First-principles data

- Ta5Si3 [Fmmm], Pb substituting for Ta (11-fold site), 1 in 20: HSE ΔE_sub 4.96 eV
- Ti2VC2 (001) [C2/m, monoclinic], 11.0 Å thick: HSE (remark: doubtful: it includes the strain energy of another functional's geometry) surface energy 2.57 J/m²
- In6AlPSb6 [P1], neutral Sb vacancy (site 6 of 6), 28-atom cell: GGA-PBEsol calculated energy separation between the highest filled and lowest empty states 0.000 eV
- Ti3WO8 [P2, monoclinic]: r²SCAN mean atomic volume 10.6 Å^3/atom
- CuBSe2 [Pna2_1, orthorhombic], Te-for-Se substitution (site 1 of 2), 1 in every 16 substituted: GGA-PBEsol ΔE_sub 0.80 eV
- ScGa2AlO6 [C2/c]: r2SCAN+rVV10 mean atomic volume 10.7 Å^3/atom
- KPtO6I [P312], (11-20) surface, 7.8 Å film: r²SCAN E_vac − E_VBM 6.49 eV
- LaPdP [P63/mmc], Zn substituting for Pd, 1 in 8: optB88-vdW (remark: doubtful) near-Fermi-level density of states (DOS, window half-width ≈ 0.4 eV) 0.502 states/eV per atom
- CuPbAsO4 (010) [P-1, triclinic], 11.4 Å thick: HLE16 E_vac − E_VBM 6.95 eV
- Au5Cu6Zn [Immm], Hg substituting for Au (site 2 of 3), 1 in 15: PET-MAD-S 1.6 (machine-learned potential) ΔE_sub 0.58 eV
- CrPdAs [Pnma, orthorhombic]: GGA-PBEsol B0 152 GPa
- CoPdNi2 [P3m1], (11-20) surface, 7.7 Å film: GGA-PBEsol avg. NN distance rNN 2.393 Å, slab thickness d between the centres of the outermost atoms 6.889 Å, separation of the closest pair of atoms 2.328 Å